crystal; case; method; remark; result
Mo(321) with adsorbed CH2CHC(C)O; -; rev-vdW-DF2; -; "net Bader charge on the adsorbate -1.85 e; work function change on adsorption (one adsorbate per 1.11 nm²) -0.04 eV; highest harmonic wavenumber of the adsorbate 3069 cm-1"
AlEt3 adsorbed on bare Cu(111); coverage 1.14 per nm², intact; r2SCAN+rVV10; -; "net Bader charge on the adsorbate 0.19 e; work function change on adsorption -0.65 eV"
SiCl4 on Si-H-terminated α-cristobalite SiO2(101) (4.9 Si-H per nm²); coverage 0.61 per nm², intact; r2SCAN+rVV10; -; "net Bader charge on the adsorbate 0.00 e; vacuum level shift on adsorption 0.00 eV"
Ru(10-11) with adsorbed CH3C(CH2)(O)C(CH2)CH2; -; rev-vdW-DF2; -; "net Bader charge on the adsorbate -1.05 e; work function change on adsorption (one adsorbate per 0.93 nm²) -0.88 eV; highest harmonic wavenumber of the adsorbate 3061 cm-1"
atomic N adsorbed on Si-terminated MnP-type RhSi(011) (axes b < a < c); -; rev-vdW-DF2; -; "net Bader charge on the adsorbate -1.63 e; work function change on adsorption (one adsorbate per 1.58 nm²) 0.04 eV; highest harmonic wavenumber of the adsorbate 561 cm-1"
NH2 adsorbed on tetragonal MoSi2(110) with mixed Mo/Si termination; -; rev-vdW-DF2; -; "net Bader charge on the adsorbate -0.70 e; work function change on adsorption (one adsorbate per 1.25 nm²) -0.30 eV; highest harmonic wavenumber of the adsorbate 3399 cm-1"
Mo(HF)NF adsorbed on Mo/N-terminated β-Mo2N(001); -; rev-vdW-DF2; some starts fell apart, so it may be short-lived; "net Bader charge on the adsorbate -0.88 e; work function change on adsorption (one adsorbate per 1.08 nm²) 0.28 eV; highest harmonic wavenumber of the adsorbate 2562 cm-1"
Ni(PF3)3 on Al/Ni-terminated NiAl(110) with 4.9 preadsorbed Al(CH3) per nm²; 1.64 nm² cell; rev-vdW-DF2; -; "net Bader charge on the adsorbate -0.72 e; work function change on adsorption 0.37 eV; highest harmonic wavenumber of the adsorbate 825 cm-1"